Calculated properties

CsLaTh₂O₆ (C2/m, #12)
functional: HSE06
calculated electronic band gap: 4.24 eV

Cu7GaAl6O14 (R-3)
functional: HSE06
calculated electronic band gap: 3.36 eV